SevenNet-l3i5 (machine-learned potential) run on Al4CuPtCa2 in Amm2 finished: compression modulus = 58 GPa
r2SCAN run on Ni2CuAl3 in P3m1 finished: compression modulus = 138 GPa
MACE-MPA-0 (machine-learned potential) run on HfTiNi2Cu2In2 in I-4 finished: compression modulus = 92 GPa
CHGNet 0.3.0 (machine-learned potential) run on CrSeO6 in P4/mmm finished: compression modulus = 103 GPa
MACE-MPA-0 (machine-learned potential) run on Zn7Rh in Fm-3m, on the lattice of RhPd7 finished: compression modulus = 67 GPa
r2SCAN run on Y2CN2O2 in P63/mmc finished: compression modulus = 130 GPa
PET-OMAD-S (machine-learned potential) run on Cs2KRbSe6 in Cm finished: compression modulus = 15 GPa
SevenNet-l3i5 (machine-learned potential) run on AgNiNb6 in Pm-3 finished: compression modulus = 183 GPa
r2SCAN run on AgGaTe2 in P-4m2 finished: compression modulus = 47 GPa; vs expt.: AgGaTe2 (chalcopyrite, I-42d): bulk modulus 35.7 GPa
PBEsol run on Pt2Al in P63/mmc finished: compression modulus = 227 GPa
PET-OMat-S (machine-learned potential) run on NiTiSi3 in Cmmm finished: compression modulus = 144 GPa
MACE-MPA-0 (machine-learned potential) run on LaTaN2O in P3221 finished: compression modulus = 202 GPa
MACE-MPA-0 (machine-learned potential) run on Sc4Sr2BaO9 in R-3m finished: compression modulus = 120 GPa
r2SCAN run on Ta6S in P-1 finished: compression modulus = 207 GPa
r2SCAN run on Hg4MgSe2Te3 in I-4m2 finished: compression modulus = 43 GPa
r2SCAN run on kesterite Cu2ZnSiS4 in I-4, on the lattice of Cu2ZnGeS4 finished: compression modulus = 74 GPa
PBEsol run on NbCoMnSi2 in I-4m2 (remark: not the ground state) finished: compression modulus = 207 GPa
PBEsol run on TlCdSbS in R3m finished: compression modulus = 44 GPa
r2SCAN run on Ga5AsSb4 in I-4, on the lattice of In5AsSb4 finished: compression modulus = 18 GPa
PET-MAD-S 1.6 (machine-learned potential) run on Hg2Sn2SeTe3 in C2/m finished: compression modulus = 44 GPa
PET-MAD-S 1.6 (machine-learned potential) run on MgZrN2 in P3m1 finished: compression modulus = 164 GPa
PET-OMAD-S (machine-learned potential) run on SnTa2TiC4 in R3m finished: compression modulus = 243 GPa
PET-MAD-S 1.6 (machine-learned potential) run on Co4AsP3Se4 in Cm finished: compression modulus = 129 GPa
SevenNet-0 (machine-learned potential) run on TiMo5Ge2 in P-4m2 finished: compression modulus = 224 GPa
SevenNet-0 (machine-learned potential) run on MnFe2B2 in P4/mbm (remark: doubtful: it relaxed to a cell whose proportions differ from the given one's by over 8%) finished: compression modulus = 241 GPa
r2SCAN run on V2WNb2 in R-3m, on the lattice of V2WMn2 finished: compression modulus = 433 GPa
PET-MAD-S 1.6 (machine-learned potential) run on Hf3Si5Ge in C2 finished: compression modulus = 133 GPa
SevenNet-0 (machine-learned potential) run on AuPbF5 in P-1 (remark: doubtful: it relaxed to a cell whose proportions differ from the given one's by over 8%) finished: compression modulus = 12 GPa
r2SCAN run on NiPtBa2O6 in Fm-3m finished: compression modulus = 141 GPa
rVV10 run on Zn2CuPdEu4 in P-6m2 finished: compression modulus = 27 GPa
GFN1-xTB (tight binding) run on Ga4P3N in Pm-3m finished: compression modulus = 85 GPa
HSE06 run on InCr4Mo in F-43m, on the lattice of MoCr4Al finished: compression modulus = 309 GPa